(010)-oriented BaSrMgP2 surface (Cmc21, No. 36) by r²SCAN+rVV10 → surface energy 0.86 J m⁻²
skutterudite Sn3Ir2Te3 (R-3, No. 148) by r²SCAN+rVV10 → ΔH_f -0.45 eV atom⁻¹
Li3Ni4SbO8 (C2/m, No. 12), temperature: 300 by Boltzmann equation in PET-OMat, on a structure that the potential relaxed and DFT didn't (remark: without scattering by spins) → κ_lat along the b axis at room temperature from the phonon Boltzmann equation with a machine-learned potential 3.61 W/mK, κ_L along c at room temperature (MLIP-BTE) 3.02 W/mK
columbite-type NiV2O6 (Pbcn) by r²SCAN+U with independent particles and r²SCAN+U's gap, at 589 nm → double refraction at 589 nm (if that is longer than the direct-gap wavelength) 0.437, refractive index at 589 nm (for photon energies below the direct gap) 3.36
Pd6BeSb2 (P-62m) by DFT (r2SCAN) → density 10.47 g/cm3, ΔE vs. competing phases 7 meV atom⁻¹, cohesive energy per atom 4.19 eV atom⁻¹, density of states at the Fermi energy 0.26 per eV per atom
(20-25)-oriented HoIr3Ge7 surface (R-3c, No. 167) by r²SCAN+rVV10 → surface energy 1.61 J m⁻²
AgCd2GaTe4 (Cm, No. 8) by r²SCAN+rVV10 → mean atomic volume 32.4 Å^3/atom
pyrochlore La2Sn2O7 by Boltzmann equation in r²SCAN → fraction of the phonon thermal conductivity carried by interband tunneling at room temperature (r2SCAN BTE) 6.00 %, κ_L,max/κ_L,min at room temperature (r2SCAN, BTE) 1.00, r2SCAN phonon thermal conductivity κ_ph in the direction of poorest heat conduction at room temperature 7.44 W/mK, average phonon linewidth-to-frequency ratio at room temperature from the Boltzmann transport equation with r2SCAN 2.10 %, κ_l,avg (300 K, phonon BTE, r2SCAN) 7.44 W/mK
A15 V3As (Pm-3n) by phonons alone in r²SCAN, at 300 K → electron mean free path λ at room temperature (r2SCAN, with any SOC correction) 4.0 nm, phonon-limited electrical resistivity at room temperature 75.38 μΩ·cm
(11-20)-oriented MnCu4In surface (P63mc, No. 186) by DFT (r2SCAN) → electron work function 4.20 eV
La3AgSnS7 (P63, No. 173), temperature: 900, carriers: electrons, doping: 19 by r²SCAN's bands with HSE06's correction to the gap (with spin-orbit coupling) → theoretical E_g (with SOC) 2.93 eV
Sr2NiUO6 (P21/c) by HSEsol (remark: the magnetic order is undecided) → total magnetic moment per atom 0.00 μB per atom